ωB97M-V without VV10//ωB97X-D3(BJ) gives gaseous Ta(NtBu)(NH2)2 (name: diamido(tert-butylimido)tantalum) a molecular dipole moment of 2.12 D.
r2SCAN+rVV10 predicts that the reaction Cl(g) → Cl(surface) on initially clean GaAs(110) after adsorption of 13.3 Cl atoms per nm² (1.35 nm² surface cell) (remark: this method missed its lab check on metals; a rebuilt layer, which a real surface needn't reach) has a mean energy change of the reaction on going from zero to this coverage of -2.91 eV.
LAK on r2SCAN geometries gives an O atom (bonded to 2 In and 1 Ga; 3.48 Å from the defect) at interstitial H (charge -1; as a hydroxyl; nearest metals Ga at 2.5 Å, Ga at 2.5 Å, In at 2.5 Å, In at 2.6 Å and In at 2.7 Å) in amorphous In-Ga-O with In:Ga = 3:1 (remark: such values missed their lab check; a learned potential made the glass; metals trap two of the electrons, and in HSE06 such forms are almost never as stable as charge +1) a C_Q(¹⁷O) of 4.30 MHz.
harmonic transition-state theory on rev-vdW-DF2 gives the surface dissociation step Al(C$_2$H$_5$)$_2$Cl* + * → Al(C$_2$H$_5$)$_2$* + Cl* on Al/Co-terminated CoAl(110) (remark: this method missed its lab check on barriers) a log10 of the rate constant of the forward reaction in s⁻¹ at 200 °C of 12.4, a log10 of the rate constant of the forward reaction in s⁻¹ at 300 °C of 12.5, a log10 of the rate constant of the forward reaction in s⁻¹ at 400 °C of 12.5, a log10(k$_{rev}$/s⁻¹) at 300 °C, per site at unit coverages of 10.3 and a log10 of the reaction probability per gas-surface collision at 300 °C of 0.0.
RPBE predicts that Co substituting for Al at the Σ3 (111)[1-10] symmetric tilt grain boundary in RhAl with the CsCl structure (1 solute atom per 0.61 nm²) (remark: not checked against measurements; the fracture surfaces are metastable) has a Rice-Wang ΔW$_{sep}$ per solute, no solute migration to a better surface site after cleavage (< 0 embrittling) of 0.36 eV.
a mean-field microkinetic model on optB88-vdW//rev-vdW-DF2 (worse than guessing on published processes) predicts that thermal ALD of Ni2Si on Ni-terminated δ-Ni2Si(100) (axes b < a < c) from Ni(dmap)2, then SiCl4, then H2 (doses: 10 Pa for 2 s then 100 Pa for 10 s then 100 Pa for 10 s, with 5 s purges, dmap: 1-dimethylamino-2-propoxide) (remark: this model missed its lab check; growth from the precursor alone may be false; the model has no sink for the precursor's carbon, so any that stays limits growth; self-limited growth, off the film's composition) has a net Ni atom uptake per ALD cycle at 200 °C of 10 atoms/nm², a net Si atom uptake per ALD cycle at 200 °C of 0.64 atoms/nm², a net Ni atom uptake per ALD cycle at 300 °C of 13 atoms/nm², a net Si atom uptake per ALD cycle at 300 °C of 1.6 atoms/nm², a net Ni atom uptake per ALD cycle at 400 °C of 10 atoms/nm² and a net Si atom uptake per ALD cycle at 400 °C of 1.8 atoms/nm².
CCSD(T)//ωB97X-D3(BJ) predicts that the unimolecular decomposition of B$_2$Br$_4$(g) to BBr$_2$BBr(g) and Br(g) (parent molecule: diboron tetrabromide) (remark: not checked against measurements) has a D_0 of 3.91 eV.
r2SCAN-D4//ωB97X-D3(BJ) predicts that the gas-phase dissociative electron attachment e⁻ + Ta(NtBu)(NH2)2 → Ta(NH2)2 + NtBu⁻ (remark: not checked against measurements) has a reaction threshold energy from thermochemistry at 0 K of 5.73 eV.